DFT results

Compound & System & Theory & Remark & Result \\
\hline
the reaction Ru(EtCp)2* → Ru(cyclo[C(CHCH3)CHCHCHCH])(EtCp)* + H* on Ru(0001) precovered with 7.5 CO per nm² & 1.59 nm² cell & optB88-vdW//rev-vdW-DF2 & the same calculation in rev-vdW-DF2 missed its lab check on clean surfaces' barriers & activation barrier from the adsorbed reactant 0.64 eV; energy of the transition state less that on the clean surface, both relative to the gas -0.27 eV \\
reaction MoCp2Cl2* → Mo(cyclo[CCHCHCHCH])CpCl2* + H* on Mo(110) precovered with 9.1 NH per nm² & periodic surface cell of 1.75 square nanometres & optB88-vdW//rev-vdW-DF2 & the same calculation in rev-vdW-DF2 missed its lab check on clean surfaces' barriers; the layer rearranges into a higher form than its reference, and a lower one may exist; an adsorbed state may be short-lived; the layer has a lower arrangement that the search missed; the barrier may be too low, as DFT didn't follow the whole path & activation barrier from the adsorbed reactant 0.67 eV \\